Simulation summary

Q: What does r2SCAN with HSE06 band edges give for antisite Ca on the Sn sublattice in Ca6SnO8 [Fm-3m, #225] (optimal growth conditions for forming the defect) (remark: further charges may be stable)?
A: The E_form at the VBM (q = -1) is 4.75 eV and the E_form at the VBM (q = -2) is 6.76 eV.

Task: estimate the r2SCAN result for the (100) surface of Pd2Al [Pnma] (ending in Pd over Pd and Al).
Answer: outward displacement of the outermost Pd atoms relative to the slab centre -0.16 Å

Task: estimate the HSE06 result for GeSe2 [P21/c, #14].
Answer: calculated band gap energy E_g of the free-standing monolayer 2.79 eV

Q: What does r2SCAN+rVV10 give for the (110) facet of Sr5Ge2P6 [Pbam, #55] (terminated by Sr over P, Sr and GeP)?
A: The outward displacement of the outermost Sr atoms relative to the slab centre is -0.29 Å.

Task: estimate the r2SCAN+rVV10 result for the (105) surface of BaMnSb2 [I4/mmm] (ending in half a plane of Sb over Mn).
Answer: outward displacement of the outermost Sb atoms relative to the slab centre -0.04 Å

Q: What does r2SCAN give for a self-trapped hole polaron in Ba2LaBiO6 [C2/m, #12]?
A: The energy gain of the trapped state over the delocalized state is 0.56 eV, the energy level above the valence band maximum is 1.76 eV and the lattice distortion energy is 1.20 eV.

Q: What does r2SCAN give for a random mixed crystal of Co0.5Ni0.5Al [Pm-3m, #221]?
A: The average volume per atom is 11.7 A^3/atom.

Task: estimate the r2SCAN result for the (110) surface of Ba2PtO3 [Immm] (ending in Ba2PtO2 over O).
Answer: work function φ 3.24 eV